Relaxed structures from a DFT study of the reaction Si-C + H2S → Si-SH + H-C of one molecule with one Si-C bond in hydrogenated amorphous silicon carbide (SiC:H) with 42% H (modelled as Si40C44H60)

They can include metastable forms, forms that only their symmetry keeps from distorting, and reference structures, such as a clean host or a free molecule. Many lattices were held, and may come from another functional. Learned potentials proposed many of the starting structures, and made any amorphous part.

A cell of the film with the gas or its products, at a minimum along the reaction's path (44 C, 62 H, 1 S and 40 Si atoms), relaxed in r2SCAN+rVV10:
147
Lattice="10.943 0.0954 0.0464 0.0958 11.2304 -0.11 0.0471 -0.1086 11.5707" pbc="T T T"
H 4.738 2.089 0.013
Si 9.625 3.124 0.038
H 0.748 7.339 0.035
C 7.89 3.958 0.067
Si 8.393 5.751 0.063
H 7.154 7.873 0.133
H 3.082 1.062 0.175
C 6.874 6.817 0.236
H 5.613 11.037 0.232
Si 4.022 4.333 0.385
H 10.125 9.71 0.388
C 10.907 10.458 0.558
Si 1.615 9.524 0.711
C 1.402 7.678 0.844
Si 3.073 6.867 0.854
H 2.779 3.824 1.04
H 10.594 5.955 1.126
C 4.495 8.055 1.178
C 6.987 1.797 1.483
C 9.573 5.908 1.518
H 10.648 11.017 1.466
H 6.04 1.252 1.589
Si 6.92 3.701 1.682
C 5.336 4.802 1.681
Si 5.823 6.72 1.749
H 0.341 2.837 1.814
C 10.185 2.958 1.823
H 0.922 7.4 1.784
H 6.687 9.801 1.821
H 2.995 5.931 2.012
H 9.387 6.868 2.002
S 8.016 9.886 2.008
H 2.94 11.176 1.972
C 2.536 10.18 2.196
H 7.593 1.414 2.317
H 9.824 2.051 2.324
H 4.859 4.499 2.621
Si 9.551 4.487 2.74
Si 3.874 8.972 2.665
H 10.312 8.437 2.811
H 7.663 7.538 3.053
H 1.863 10.305 3.053
C 7.782 4.195 3.317
H 7.885 9.584 3.318
H 4.699 1.051 3.39
C 6.7 7.14 3.405
H 3.162 7.854 3.384
C 10.497 8.127 3.842
H 9.385 0.1 3.861
H 7.817 3.281 3.938
H 10.481 4.761 3.875
H 10.297 7.061 3.944
C 5.012 9.639 3.941
H 4.624 5.54 4.02
H 0.628 8.177 3.992
H 0.212 10.818 4.014
H 2.179 1.409 4.139
H 5.323 2.716 4.345
H 7.564 0.463 4.428
Si 7.011 5.598 4.384
Si 5.131 0.185 4.516
C 10.163 10.965 4.525
Si 6.218 8.46 4.715
C 5.19 5.33 4.938
H 2.669 3.672 5.104
Si 9.665 9.252 5.06
C 6.812 0.604 5.213
H 9.247 5.776 5.241
H 2.487 9.011 5.318
H 2.921 6.634 5.399
H 6.849 1.658 5.496
Si 4.979 3.587 5.487
C 7.807 9.101 5.522
Si 3.895 9.482 5.481
Si 2.523 1.377 5.593
H 9.848 2.248 5.606
C 8.297 5.931 5.772
C 3.858 0.115 5.917
H 1.008 5.761 5.869
C 3.143 3.157 5.971
Si 10.181 0.881 6.094
H 0.298 4.17 6.101
Si 4.225 6.452 6.103
H 1.35 10.81 6.121
C 5.018 8.13 6.253
C 1.072 0.633 6.527
Si 7.439 10.723 6.527
C 0.825 4.982 6.618
Si 8.428 7.694 6.657
C 6.273 3.645 6.845
H 0.119 7.975 6.78
C 10.125 8.63 6.77
Si 7.947 4.542 7.07
H 6.507 2.647 7.225
Si 2.424 4.309 7.339
H 10.008 3.073 7.375
H 0.15 5.382 7.383
C 8.972 0.266 7.468
H 5.319 1.615 7.512
Si 4.543 0.385 7.604
C 3.817 5.55 7.696
C 5.999 10.382 7.827
C 9.13 3.288 7.992
H 1.39 7.095 8.015
Si 5.754 8.481 7.972
H 2.827 9.417 8.057
Si 9.945 9.973 8.13
Si 5.138 4.298 8.204
C 7.48 7.753 8.28
Si 1.394 0.636 8.353
H 0.55 1.755 8.81
H 9.55 3.897 8.801
Si 7.742 5.955 8.83
C 3.241 0.856 8.939
Si 8.698 1.627 8.853
C 1.698 7.31 9.043
C 0.541 10.421 9.031
C 2.163 3.675 9.1
Si 3.42 6.565 9.247
Si 1.902 9.155 9.228
H 1.238 3.145 9.299
Si 3.752 2.698 9.355
Si 8.204 9.143 9.44
C 6.285 4.932 9.51
C 4.863 7.767 9.51
Si 6.579 10.902 9.514
H 2.124 4.578 9.72
H 0.966 6.84 9.704
C 7.045 1.507 9.761
H 10.021 5.347 9.76
C 9.214 6.045 9.99
H 9.636 7.053 9.957
Si 6.548 3.28 10.406
Si 5.586 6.301 10.524
Si 3.481 0.037 10.639
C 9.554 1.437 10.617
Si 10.965 0.253 10.785
H 8.623 8.654 10.777
C 2.755 9.609 10.79
C 5.304 10.561 10.833
C 4.783 2.869 10.948
H 1.231 1.004 10.971
H 10.661 3.947 11.008
C 3.795 5.79 10.97
Si 4.492 8.871 11.016
Si 7.876 1.039 11.417
H 7.92 10.805 11.469

A cell of the film after the reaction (44 C, 62 H, 1 S and 40 Si atoms), relaxed in r2SCAN+rVV10:
147
Lattice="10.943 0.0954 0.0464 0.0958 11.2304 -0.11 0.0471 -0.1086 11.5707" pbc="T T T"
C 7.824 3.958 0.038
Si 8.349 5.747 0.036
H 7.115 7.897 0.124
H 7.857 10.879 0.053
H 3.013 1.075 0.176
C 6.836 6.839 0.233
H 5.559 11.003 0.231
H 10.016 9.713 0.333
Si 3.96 4.353 0.354
C 10.807 10.454 0.475
Si 1.509 9.51 0.639
C 1.305 7.663 0.725
Si 2.993 6.885 0.8
H 2.706 3.849 0.991
H 10.605 5.742 0.989
C 4.412 8.077 1.119
C 9.607 5.805 1.437
H 10.569 11.022 1.383
C 6.936 1.79 1.477
H 5.984 1.25 1.571
H 0.758 7.367 1.621
Si 6.853 3.711 1.654
C 5.265 4.818 1.653
Si 5.728 6.747 1.713
H 0.256 2.76 1.785
C 10.101 2.892 1.793
H 9.549 6.781 1.915
H 2.801 11.149 1.937
H 2.907 5.966 1.973
C 2.415 10.14 2.143
H 7.535 1.416 2.323
H 9.733 1.977 2.274
H 4.787 4.524 2.596
Si 3.817 9.003 2.61
Si 9.502 4.439 2.703
H 8.558 9.787 2.776
S 9.399 8.744 2.886
H 7.45 7.7 3.035
H 1.738 10.241 2.998
C 7.715 4.242 3.27
H 4.598 1.14 3.364
C 6.519 7.214 3.376
H 3.261 7.836 3.376
H 1.371 8.014 3.422
H 10.426 4.699 3.848
H 9.611 11.199 3.779
H 7.715 3.349 3.924
C 4.887 9.74 3.893
H 4.56 5.587 4.002
H 0.161 6.877 4.008
H 0.282 0.032 4.061
H 2.101 1.461 4.133
H 5.261 2.769 4.308
Si 6.941 5.668 4.319
C 0.748 7.77 4.274
H 7.519 0.435 4.405
Si 5.054 0.269 4.475
C 10.409 11.013 4.503
Si 5.984 8.497 4.691
H 8.143 9.458 4.724
Si 10.441 9.153 4.784
C 5.138 5.376 4.912
H 2.613 3.752 5.088
H 1.4 7.499 5.098
C 6.75 0.664 5.158
H 9.184 5.851 5.152
H 2.356 9.222 5.279
H 6.846 1.727 5.386
H 2.845 6.519 5.364
Si 3.777 9.589 5.445
H 9.771 2.238 5.51
Si 4.925 3.637 5.454
C 7.486 9.171 5.545
Si 2.468 1.461 5.583
C 8.233 5.997 5.688
H 0.884 5.694 5.85
C 3.807 0.208 5.906
C 3.093 3.223 5.941
Si 10.151 0.912 6.077
Si 4.139 6.465 6.081
H 0.231 4.105 6.174
C 4.824 8.182 6.229
H 1.327 10.925 6.156
Si 8.321 7.791 6.506
Si 7.302 10.79 6.509
C 1.033 0.749 6.552
C 0.746 4.954 6.64
C 10.028 8.653 6.584
C 6.221 3.681 6.804
H 10.815 7.941 6.869
Si 7.894 4.591 7.006
H 6.468 2.679 7.163
H 9.919 3.059 7.323
Si 2.375 4.336 7.332
C 8.892 0.29 7.398
H 0.082 5.368 7.406
H 5.275 1.659 7.542
Si 4.47 0.444 7.604
C 3.77 5.567 7.678
C 5.899 10.422 7.815
C 9.051 3.301 7.943
H 1.42 7.145 7.899
Si 5.659 8.516 7.921
H 2.792 9.473 8.007
Si 9.877 9.993 8.004
Si 5.093 4.32 8.177
C 7.41 7.787 8.174
Si 1.336 0.698 8.365
H 9.496 3.908 8.741
Si 8.62 1.635 8.818
Si 7.69 5.999 8.767
C 3.177 0.896 8.942
H 0.474 1.784 8.865
C 1.665 7.346 8.948
C 0.471 10.434 8.942
C 2.117 3.704 9.091
Si 3.377 6.587 9.212
Si 1.85 9.191 9.158
Si 3.703 2.729 9.342
H 1.192 3.172 9.287
Si 8.154 9.159 9.343
C 6.246 4.957 9.475
C 4.816 7.789 9.478
Si 6.5 10.917 9.493
H 0.892 6.866 9.553
H 2.071 4.611 9.703
H 9.948 5.358 9.712
C 6.98 1.498 9.758
H 9.587 7.063 9.95
C 9.148 6.062 9.951
Si 6.496 3.294 10.381
Si 5.547 6.326 10.496
Si 3.416 0.06 10.631
C 9.475 1.423 10.571
Si 10.883 0.24 10.711
H 8.593 8.649 10.665
C 2.679 9.631 10.738
C 5.238 10.572 10.821
H 1.16 0.971 10.918
C 4.733 2.89 10.927
C 3.749 5.809 10.932
H 10.594 3.907 10.968
Si 4.418 8.888 10.975
Si 7.821 0.994 11.418
H 0.752 7.223 11.445
H 4.735 1.999 11.559
Si 9.596 2.992 11.575

A cell of the film with the gas or its products, at a minimum along the reaction's path (44 C, 62 H, 1 S and 40 Si atoms), relaxed in r2SCAN+rVV10:
147
Lattice="11.5108 0.0147 0.3365 0.017 11.3964 0.351 0.337 0.3487 11.2962" pbc="T T T"
C 2.875 0.742 0.267
H 7.391 1.275 0.402
Si 1.107 1.428 0.445
H 0.532 6.605 0.382
H 10.225 3.801 0.476
H 6.55 8.105 0.531
C 4.558 3.463 0.593
H 8.84 6.226 0.621
C 7.993 0.506 0.937
C 11.126 0.306 1.007
Si 10.255 8.121 0.987
H 5.335 10.124 1.109
Si 9.588 1.472 1.246
H 3.754 3.916 1.181
H 5.321 3.114 1.298
H 6.858 5.356 1.47
C 9.367 6.591 1.513
H 10.132 5.831 1.738
Si 1.629 8.894 1.722
C 1.042 2.473 2.01
H 1.778 3.287 2.034
C 5.234 10.487 2.14
Si 6.705 0.14 2.304
H 1.882 5.684 2.309
H 4.668 6.671 2.296
Si 3.557 11.405 2.251
H 6.654 8.424 2.396
H 6.179 1.521 2.538
H 11.573 2.967 2.455
H 7.761 4.257 2.494
C 7.143 5.166 2.514
C 11.181 8.901 2.463
H 9.632 1.979 2.649
Si 2.282 7.04 2.742
H 8.235 8.974 2.8
C 2.731 9.854 2.924
Si 10.999 10.685 2.883
Si 8.25 6.628 2.967
H 3.75 2.247 3.064
H 6.23 4.938 3.058
C 4.155 7.188 3.122
C 7.43 8.301 3.158
Si 4.4 9.101 3.215
C 3.34 1.25 3.27
H 9.618 10.882 3.372
Si 1.491 1.446 3.558
H 11.374 4.958 3.832
C 0.618 11.158 4.033
H 3.854 0.868 4.16
C 1.201 7.734 4.213
Si 10.838 8.091 4.231
H 4.077 4.792 4.326
H 1.851 5.066 4.351
C 7.276 10.996 4.378
C 9.351 6.64 4.482
Si 1.782 9.69 4.5
H 8.317 11.29 4.516
H 0.599 3.395 4.63
H 6.663 0.229 4.706
Si 4.482 6.183 4.714
Si 6.888 9.194 4.744
H 8.523 3.708 4.786
H 9.986 2.759 5.047
H 6.425 4.77 4.979
Si 10.432 5.24 4.956
C 5.04 9.259 4.955
H 9.766 0.437 5.078
C 1.221 2.603 5.059
H 2.204 3.078 5.189
Si 1.567 6.217 5.227
C 9.466 3.674 5.347
C 6.24 5.761 5.41
H 4.763 8.298 5.42
H 4.493 0.354 5.819
Si 7.95 6.571 5.838
C 10.554 9.166 5.791
Si 10.983 11.039 5.772
C 3.17 6.618 6.09
C 7.536 8.314 6.298
H 5.93 5.522 6.441
C 11.452 5.936 6.423
C 2.489 9.825 6.385
Si 4.37 10.277 6.359
H 8.247 11.488 6.522
Si 0.593 2.13 6.779
H 3.396 5.889 6.885
Si 9.04 9.157 6.915
Si 11.364 7.8 7.011
Si 2.298 8.061 7.015
C 11.521 0.353 7.067
Si 9.165 3.779 7.18
C 8.412 5.53 7.42
C 8.453 10.914 7.429
H 5.354 7.157 7.549
Si 0.246 4.926 7.617
H 8.133 2.817 7.668
H 1.704 4.638 7.772
H 7.405 5.227 7.765
Si 6.351 8.232 7.752
H 3.774 0.351 7.928
H 6.359 1.067 7.906
C 5.474 9.871 7.866
Si 1.499 10.773 7.853
C 10.812 3.345 8.021
H 4.57 2.639 8.339
C 9.972 8.09 8.252
Si 6.86 11.061 8.414
Si 9.953 11.414 8.423
C 2.829 0.263 8.479
Si 2.202 2.033 8.568
Si 8.842 6.731 8.802
C 2.691 7.84 8.817
H 4.845 9.849 8.765
H 3.733 4.04 9.017
H 2.592 6.763 9.009
H 3.746 8.064 9.013
C 3.791 2.948 9.051
H 11.443 5.798 9.129
C 7.292 7.667 9.308
C 0.609 10.068 9.409
Si 10.373 9.45 9.459
C 9.923 0.904 9.681
Si 10.699 2.612 9.78
H 6.602 6.953 9.791
C 0.936 2.015 9.921
H 9.321 5.968 9.989
Si 1.635 8.705 10.096
H 1.057 5.187 10.167
C 7.214 10.696 10.195
H 4.763 10.856 10.45
H 5.678 1.651 10.55
H 2.39 3.901 10.614
H 11.394 6.993 10.559
Si 3.33 11.126 10.604
Si 7.661 8.936 10.651
Si 4.396 2.375 10.786
H 6.357 11.074 10.752
Si 11.586 11.698 10.77
C 0.418 7.619 10.936
S 2.111 5.15 10.992
C 9.449 9.442 11.122
Si 8.764 11.261 11.051
H 8.935 3.689 11.238
H 5.346 4.602 11.275
C 2.713 9.52 11.329
C 9.968 3.329 11.351
H 3.634 8.925 11.48

A cell of the film with the gas or its products, at a minimum along the reaction's path (44 C, 62 H, 1 S and 40 Si atoms), relaxed in r2SCAN+rVV10:
147
Lattice="11.5108 0.0147 0.3365 0.017 11.3964 0.351 0.337 0.3487 11.2962" pbc="T T T"
H 0.622 4.604 0.22
C 2.865 0.765 0.268
H 7.376 1.253 0.395
Si 1.103 1.455 0.441
H 0.589 6.634 0.4
H 10.113 3.831 0.462
H 6.553 8.087 0.53
C 4.601 3.478 0.596
H 8.857 6.211 0.619
C 7.984 0.492 0.936
C 11.121 0.32 1.008
Si 10.26 8.114 0.981
H 5.325 10.13 1.108
Si 9.571 1.469 1.24
H 5.447 3.138 1.204
H 3.837 3.87 1.271
H 6.871 5.348 1.454
C 9.369 6.587 1.514
Si 1.626 8.91 1.715
H 10.134 5.833 1.762
C 1.022 2.48 2.024
H 1.756 3.296 2.054
C 5.223 10.492 2.139
Si 3.549 11.418 2.249
Si 6.697 0.138 2.304
H 1.88 5.698 2.258
H 4.666 6.678 2.291
H 6.632 8.415 2.397
H 6.178 1.522 2.537
H 11.546 2.957 2.486
H 7.747 4.255 2.506
C 7.136 5.169 2.505
C 11.177 8.909 2.458
H 9.609 1.99 2.639
Si 2.276 7.052 2.732
H 8.213 8.98 2.781
C 2.724 9.862 2.923
Si 10.994 10.692 2.88
H 6.211 4.953 3.034
Si 8.242 6.631 2.961
H 3.743 2.254 3.066
C 4.146 7.191 3.116
C 7.417 8.302 3.151
Si 4.391 9.108 3.213
C 3.332 1.257 3.272
H 9.614 10.889 3.372
Si 1.483 1.448 3.564
H 11.36 4.96 3.817
C 0.611 11.161 4.035
H 3.847 0.875 4.162
C 1.193 7.734 4.201
Si 10.831 8.096 4.225
H 4.071 4.793 4.315
H 1.847 5.075 4.322
C 7.269 10.993 4.378
C 9.342 6.642 4.475
Si 1.775 9.692 4.499
H 8.31 11.286 4.514
H 0.598 3.402 4.636
H 6.658 0.227 4.707
Si 4.475 6.183 4.707
Si 6.88 9.193 4.742
H 8.517 3.704 4.778
Si 10.423 5.242 4.948
H 9.983 2.759 5.038
H 6.421 4.774 4.958
C 5.033 9.257 4.954
H 9.758 0.437 5.08
C 1.216 2.606 5.064
H 2.201 3.078 5.197
Si 1.558 6.216 5.215
C 9.461 3.674 5.337
C 6.234 5.76 5.399
H 4.755 8.295 5.415
H 4.488 0.348 5.821
Si 7.944 6.57 5.832
C 10.549 9.166 5.788
Si 10.976 11.041 5.773
C 3.16 6.613 6.082
C 7.529 8.312 6.295
H 5.925 5.51 6.428
C 11.446 5.932 6.41
C 2.483 9.819 6.391
Si 4.363 10.272 6.362
H 8.239 11.482 6.526
Si 0.585 2.134 6.782
H 3.384 5.878 6.872
Si 9.034 9.154 6.912
Si 11.357 7.792 7.005
Si 2.288 8.053 7.016
C 11.515 0.354 7.068
Si 9.161 3.779 7.171
C 8.406 5.528 7.412
C 8.446 10.907 7.431
H 5.35 7.147 7.545
Si 0.25 4.931 7.616
H 8.128 2.815 7.654
H 1.706 4.621 7.711
Si 6.346 8.226 7.75
H 7.399 5.226 7.758
H 3.765 0.367 7.927
H 6.352 1.057 7.912
C 5.464 9.861 7.869
Si 1.495 10.778 7.855
C 10.803 3.35 8.018
C 9.968 8.085 8.247
H 4.565 2.626 8.334
Si 6.852 11.051 8.418
Si 9.948 11.41 8.423
C 2.82 0.279 8.478
Si 2.193 2.052 8.571
Si 8.842 6.725 8.797
C 2.67 7.806 8.824
H 4.833 9.836 8.768
C 3.791 2.96 9.04
H 3.748 4.052 8.971
H 2.499 6.733 8.998
H 3.737 7.978 9.017
H 11.469 5.812 9.117
C 7.289 7.658 9.304
C 0.607 10.067 9.408
Si 10.373 9.443 9.456
C 9.915 0.899 9.681
Si 10.684 2.614 9.773
H 6.604 6.941 9.786
C 0.921 2.026 9.921
H 9.321 5.96 9.982
Si 1.636 8.708 10.098
C 7.209 10.682 10.198
H 4.759 10.886 10.448
H 5.647 1.661 10.545
H 11.457 6.944 10.58
Si 7.659 8.924 10.649
Si 3.325 11.151 10.602
Si 4.376 2.412 10.786
S 2.045 4.78 10.751
H 6.353 11.064 10.756
Si 11.58 11.704 10.773
C 0.436 7.612 10.949
C 9.449 9.43 11.117
Si 8.76 11.249 11.05
H 8.873 3.628 11.195
C 9.919 3.319 11.334
H 5.295 4.658 11.268
C 2.716 9.538 11.323
H 2.692 5.784 11.368
H 3.643 8.955 11.483

A cell of the film after the reaction (44 C, 62 H, 1 S and 40 Si atoms), relaxed in r2SCAN+rVV10:
147
Lattice="11.5108 0.0147 0.3365 0.017 11.3964 0.351 0.337 0.3487 11.2962" pbc="T T T"
S 1.179 3.982 0.179
C 2.846 0.912 0.327
H 0.669 6.529 0.344
H 7.381 1.199 0.372
H 6.62 7.983 0.545
C 4.58 3.63 0.575
H 8.962 6.232 0.611
Si 1.191 1.735 0.758
C 8.019 0.483 0.94
C 11.214 0.543 1.011
Si 10.341 8.116 0.989
H 3.786 4.142 1.122
H 5.356 10.169 1.124
Si 9.56 1.567 1.166
H 5.328 3.262 1.287
H 6.908 5.428 1.396
C 9.448 6.597 1.526
Si 1.664 8.971 1.721
H 10.197 5.833 1.788
Si 3.564 0.083 1.935
C 5.247 10.543 2.148
H 1.911 5.747 2.215
Si 6.738 0.169 2.319
H 4.682 6.729 2.273
C 1.066 2.45 2.431
H 7.746 4.305 2.446
C 7.153 5.231 2.449
H 6.673 8.477 2.386
C 11.213 9.024 2.444
H 6.24 1.562 2.546
H 9.555 2.188 2.523
H 1.682 3.354 2.542
Si 2.296 7.09 2.706
H 8.257 9.026 2.789
H 11.537 2.778 2.913
Si 8.276 6.67 2.932
C 2.754 9.909 2.941
Si 11.08 10.826 2.883
H 6.216 5.03 2.961
C 4.165 7.236 3.103
C 7.455 8.344 3.139
H 3.81 2.268 3.196
Si 4.417 9.148 3.22
C 3.453 1.246 3.386
H 9.705 11.069 3.37
Si 1.627 1.391 3.804
H 11.408 5.028 3.769
C 0.675 11.16 4.114
H 4.074 0.831 4.186
C 1.213 7.753 4.191
Si 10.854 8.15 4.216
H 4.082 4.82 4.268
H 1.866 5.089 4.285
C 7.307 11.01 4.389
C 9.364 6.678 4.453
Si 1.814 9.681 4.525
H 8.356 11.283 4.515
H 0.673 3.372 4.621
H 8.563 3.745 4.597
H 6.716 0.251 4.729
Si 4.49 6.203 4.678
Si 6.91 9.21 4.746
H 10.011 2.793 4.933
H 6.44 4.795 4.883
Si 10.454 5.276 4.889
C 5.063 9.274 4.963
H 9.788 0.433 5.114
C 1.277 2.647 5.166
C 9.473 3.706 5.209
Si 1.576 6.22 5.19
H 2.227 3.154 5.374
C 6.252 5.769 5.35
H 4.791 8.301 5.406
Si 7.957 6.58 5.798
C 10.564 9.166 5.808
Si 10.998 11.027 5.811
H 4.52 0.334 5.89
C 3.175 6.604 6.071
C 7.542 8.307 6.292
H 5.947 5.491 6.373
C 11.463 5.928 6.384
C 2.515 9.801 6.422
Si 4.392 10.256 6.397
H 8.241 11.448 6.561
Si 0.56 2.132 6.769
H 3.398 5.848 6.842
Si 9.05 9.127 6.928
Si 9.115 3.771 7.03
Si 11.379 7.778 7.003
Si 2.314 8.028 7.04
C 11.535 0.341 7.099
C 8.406 5.516 7.359
H 8.065 2.8 7.46
H 5.377 7.112 7.534
C 8.454 10.867 7.462
H 7.397 5.227 7.709
H 1.634 4.571 7.755
Si 6.366 8.193 7.754
H 3.829 0.321 7.948
C 10.721 3.321 7.9
Si 11.696 4.909 7.916
C 5.479 9.823 7.906
Si 1.526 10.773 7.878
H 6.37 1.013 7.984
C 9.993 8.046 8.249
Si 2.229 2.054 8.41
H 4.48 3.026 8.393
Si 9.968 11.348 8.435
C 2.866 0.303 8.47
Si 6.868 11.004 8.465
Si 8.862 6.678 8.774
H 4.845 9.787 8.803
C 2.719 7.782 8.851
H 3.791 7.94 9.016
C 3.639 3.121 9.099
H 11.39 5.74 9.108
H 2.538 6.715 9.056
H 3.391 4.186 9.156
C 7.316 7.609 9.296
C 0.647 10.053 9.432
Si 10.42 9.399 9.463
C 0.806 1.932 9.565
Si 10.554 2.558 9.612
C 9.882 0.822 9.688
H 6.632 6.886 9.773
H 9.319 5.897 9.955
H 1.398 4.484 10.141
Si 1.712 8.721 10.128
C 7.209 10.602 10.241
Si 11.586 0.33 10.432
H 1.129 2.602 10.357
H 5.593 1.818 10.487
H 4.759 11.103 10.52
H 11.523 7 10.551
Si 3.308 11.278 10.642
Si 7.702 8.849 10.661
Si 4.329 2.558 10.802
H 6.33 10.951 10.784
H 8.759 3.528 10.982
C 0.531 7.6 10.966
C 9.491 9.388 11.118
Si 8.758 11.192 11.076
C 9.826 3.316 11.158
H 5.412 4.718 11.228
C 2.767 9.625 11.334
H 10.3 4.232 11.518
H 3.718 9.088 11.517

A cell of the film with the gas or its products, at a minimum along the reaction's path (44 C, 62 H, 1 S and 40 Si atoms), relaxed in r2SCAN+rVV10:
147
Lattice="10.943 0.0954 0.0464 0.0958 11.2304 -0.11 0.0471 -0.1086 11.5707" pbc="T T T"
H 4.699 2.161 0.065
Si 9.561 3.139 0.093
C 7.839 3.992 0.116
Si 8.359 5.78 0.105
H 0.707 7.359 0.065
H 7.871 10.915 0.131
H 3.04 1.129 0.21
H 7.148 7.934 0.153
C 6.859 6.879 0.259
H 5.582 11.063 0.265
Si 3.987 4.421 0.384
H 10.042 9.728 0.45
C 10.832 10.472 0.603
Si 1.561 9.557 0.741
Si 3.069 6.958 0.813
C 1.373 7.708 0.859
H 2.721 3.915 1
H 10.554 5.95 1.208
C 4.478 8.139 1.171
C 6.923 1.821 1.536
H 10.591 11.042 1.51
H 5.968 1.283 1.614
C 9.524 5.909 1.577
Si 6.843 3.736 1.716
C 5.286 4.872 1.697
Si 5.788 6.799 1.757
H 0.938 7.4 1.814
H 0.227 2.771 1.911
C 10.076 2.947 1.89
H 3.069 6.012 1.927
H 2.865 11.223 2.002
H 9.346 6.862 2.073
C 2.481 10.218 2.224
H 7.504 1.442 2.392
H 9.671 2.051 2.376
H 1.456 4.375 2.495
H 4.809 4.572 2.639
Si 3.854 9.036 2.668
Si 9.431 4.482 2.791
H 10.114 8.558 2.759
H 7.629 7.668 3.061
H 1.819 10.324 3.092
H 4.632 1.136 3.432
C 7.669 4.237 3.352
C 6.673 7.236 3.408
H 3.174 7.894 3.386
H 2.909 5.11 3.5
S 1.585 4.995 3.68
C 10.366 8.252 3.779
H 9.31 0.217 3.873
H 10.186 7.184 3.9
H 0.506 8.306 3.855
C 4.975 9.721 3.948
H 7.691 3.338 3.995
H 10.259 4.709 3.998
H 4.62 5.638 4.041
H 0.14 10.927 4.01
H 2.159 1.512 4.199
H 7.507 0.483 4.443
H 5.246 2.788 4.382
Si 6.973 5.682 4.403
Si 5.078 0.26 4.542
C 10.094 11.075 4.53
Si 6.191 8.556 4.716
C 5.157 5.408 4.97
Si 9.585 9.357 5.042
C 6.766 0.671 5.228
H 2.614 3.686 5.232
H 9.214 5.846 5.253
H 2.456 9.064 5.315
H 6.832 1.731 5.482
Si 4.933 3.657 5.534
H 2.875 6.696 5.457
C 7.758 9.182 5.543
Si 3.86 9.542 5.492
Si 2.492 1.442 5.654
H 9.816 2.348 5.662
C 8.264 5.998 5.786
C 3.818 0.166 5.953
Si 10.135 0.968 6.121
C 3.128 3.195 6.088
Si 4.194 6.523 6.137
H 0.237 4.305 6.207
H 0.886 5.934 6.151
H 1.296 10.873 6.154
C 4.988 8.2 6.264
Si 7.396 10.796 6.55
C 1.024 0.697 6.562
Si 8.399 7.769 6.663
C 10.092 8.716 6.746
C 0.765 5.061 6.799
H 11.035 8.166 6.789
C 6.249 3.71 6.869
Si 7.923 4.604 7.095
H 6.481 2.706 7.234
Si 2.4 4.366 7.421
C 8.929 0.335 7.492
H 5.284 1.673 7.546
H 9.983 3.136 7.471
Si 4.504 0.443 7.636
H 0.125 5.341 7.643
C 3.802 5.612 7.728
C 5.968 10.444 7.852
H 1.369 7.173 8.028
Si 5.732 8.547 7.982
C 9.08 3.339 8.055
H 2.795 9.497 8.085
Si 9.911 10.037 8.131
Si 5.119 4.354 8.239
C 7.461 7.811 8.296
Si 1.351 0.7 8.39
Si 8.654 1.668 8.901
H 0.516 1.821 8.861
H 9.466 3.949 8.88
Si 7.732 6.016 8.856
C 3.203 0.918 8.973
C 1.682 7.379 9.055
C 0.497 10.478 9.059
C 2.148 3.739 9.182
Si 3.408 6.641 9.252
Si 1.869 9.222 9.252
Si 3.729 2.753 9.396
H 1.222 3.206 9.371
C 6.277 4.983 9.538
C 4.849 7.842 9.521
Si 8.182 9.205 9.454
Si 6.535 10.958 9.54
H 0.956 6.898 9.715
C 7.01 1.537 9.825
H 2.113 4.636 9.808
H 10.005 5.395 9.805
C 9.193 6.086 10.039
H 9.614 7.096 10.029
Si 6.519 3.326 10.446
Si 5.577 6.372 10.528
Si 3.439 0.102 10.675
C 9.5 1.457 10.668
Si 10.909 0.274 10.829
H 8.623 8.703 10.778
C 2.712 9.671 10.821
C 5.263 10.629 10.856
H 1.175 1.015 11.046
C 4.754 2.93 10.985
C 3.79 5.864 10.953
Si 4.466 8.944 11.028
H 10.616 3.959 11.091
Si 7.832 1.028 11.491
